Simulation summary

When neutral As(Sb) in InBSbAs (P3m1, No. 156) (supercell size: 36 atoms, reference: pure elements) is calculated with MACE-MPA-0 (machine-learned potential), the energy of formation is 0.28 eV.

We ran LDA on neutral v(Hf) in Ti₂HfCN₂ (P3m1, No. 156) (supercell size: 24 atoms, reference: pure elements) (remark: doubtful: it includes the strain energy of another functional's geometry) and found that its energy of formation is 5.89 eV.

When neutral Bᵢ in Ti₃CN₂ (P-3m1, No. 164) (supercell size: 24 atoms, reference: pure elements) is calculated with PBEsol, the energy of formation is 2.85 eV.

When a neutral Zr vacancy in TiP-type ZrAs (P63/mmc) (32-atom cell, As-rich) is calculated with MACE-MPA-0 (machine-learned potential), the energy of formation is 0.24 eV.

We ran rVV10 on neutral v(O) (site 3 of 6) in NbZr₃O₈ (Pmm2, No. 25) (supercell size: 24 atoms, reference: pure elements) (remark: doubtful: it includes the strain energy of another functional's geometry) and found that its energy of formation is 5.43 eV.

When a neutral Rh-on-Se antisite in CuRh2Se4 (I41/amd) (28-atom cell, from the pure elements) is calculated with PBEsol, the energy of formation is 3.24 eV.

When neutral v(Te) (site 4 of 6) in ScSb₃Te₆ (Cm, No. 8) (supercell size: 30 atoms, reference: pure elements) is calculated with LAK (remark: doubtful: it includes the strain energy of another functional's geometry), the energy of formation is 0.62 eV.

We ran PBE on neutral Hf(Ti) in a sheet of Hf₂TiS₆ (supercell size: 36 atoms, reference: pure elements) (remark: doubtful: it includes the strain energy of another functional's geometry) and found that its energy of formation is -0.95 eV.

We ran r²SCAN on neutral v(O) (next to 1 Ge and 2 Sn) in ordered Sn₀.₅Ge₀.₅O₂ (Cmmm, No. 65) (supercell size: 24 atoms, reference: pure elements) (remark: doubtful: it includes the strain energy of another functional's geometry) and found that its energy of formation is 4.33 eV.

When neutral v(Pt) (next to 1 Ge, 2 Pd, 2 Pt and 5 Si) in Pt₃PdGeSi₃ (Pm, No. 6) (supercell size: 32 atoms, reference: pure elements) is calculated with r²SCAN, the energy of formation is 2.28 eV.

When neutral v(N) in Cu₂NF (P-4m2, No. 115) (supercell size: 32 atoms, reference: pure elements) is calculated with LDA (remark: doubtful: it includes the strain energy of another functional's geometry), the energy of formation is -0.41 eV.

We ran MEAM (force field) on a neutral Pd interstitial in Pd (Fm-3m) (27-atom cell, from the pure elements) and found that its energy of formation is 7.10 eV.

When neutral v(Ni) in CoNiSi₄ (P-1, No. 2) (supercell size: 36 atoms, reference: pure elements) is calculated with PET-OMat-S (machine-learned potential), the energy of formation is 2.46 eV.

We ran PBEsol on neutral Co(Fe) in LiMgPdSn-type VFeCoAl (supercell size: 32 atoms, reference: pure elements) and found that its energy of formation is 0.03 eV.

When neutral Te(Ge) (site 4 of 4) in ordered GeS₀.₂₅Te₀.₇₅ (Pm, No. 6) (supercell size: 32 atoms, reference: pure elements) is calculated with PBEsol, the energy of formation is 1.04 eV.

We ran PBEsol on neutral v(Au) in KRb₂Au₃Sb₂ (R-3m, No. 166) (supercell size: 32 atoms, reference: pure elements) (remark: doubtful) and found that its energy of formation is 0.86 eV.

We ran PBEsol on neutral Yᵢ in LaYNb₂O₈ (C2, No. 5) (supercell size: 24 atoms, reference: pure elements) and found that its energy of formation is 2.13 eV.

We ran MACE-MPA-0 (machine-learned potential) on neutral Cdᵢ in wurtzite CdS (P6₃mc, No. 186) (36-atom cell, Cd-rich growth conditions) and found that its energy of formation is 1.83 eV.

Experiment gives Al (Fm-3m) a vacancy formation energy of 0.69 eV (bulk). When neutral v(Al) in fcc Al (supercell size: 36 atoms, reference: pure elements) is calculated with r²SCAN (remark: doubtful), the energy of formation is 0.66 eV.

When neutral Te(Pt) (next to 3 Pt and 3 Te) in Pt₂Te₃ (C2/m, No. 12) (30-atom cell, Pt-rich growth conditions) is calculated with SevenNet-l3i5 (machine-learned potential) (remark: doubtful: it includes the strain energy of another functional's geometry), the energy of formation is 1.71 eV.

We ran PBEsol on neutral v(Fe) in filled skutterudite NaFe₄Sb₁₂ (supercell size: 34 atoms, reference: pure elements) and found that its energy of formation is 1.20 eV.

We ran PBEsol on neutral v(S) (next to 1 Sn and 2 Zr) in ZrSnS₄ (Imma, No. 74) (supercell size: 24 atoms, reference: pure elements) and found that its energy of formation is 1.98 eV.

We ran PBE on neutral v(Au) in Au₂Bi (Fd-3m, No. 227) (24-atom cell, Bi-rich growth conditions) (remark: doubtful) and found that its energy of formation is 0.60 eV.

We ran PET-MAD-S 1.6 (machine-learned potential) on neutral Hᵢ in WSn₃S₈ (R-3m, No. 166) (supercell size: 24 atoms, reference: pure elements) and found that its energy of formation is 0.21 eV.